Simulation summary

Compound; Space group; System; Functional; Frequency of the lowest Γ-point optical mode (negative values denote imaginary frequencies) [1/cm]
hexagonal GaS; -; -; r2SCAN+D4; 22.05
Ca6SnBiN2; Fm-3m, #225; -; PBEsol; 81.10
GeScSbS4; I-4m2, #119; -; MACE-MPA-0 (machine-learned potential); -161.1
hcp Al; -; -1.6% isotropic strain within the (0001) plane; MEAM (force field); 117.6
VCu2Sn; Ama2, #40; -; MACE-MPA-0 (machine-learned potential); 66.41
Ba3GeTe4; Pm-3m; -; RPBE; -136.8
CHf3O8; R3m, #160; -; MACE-MPA-0 (machine-learned potential); -180.4
wurtzite GaSb; P63mc, #186; -2% isotropic strain within the (10-10) plane; PET-OMat-S (machine-learned potential); 35.69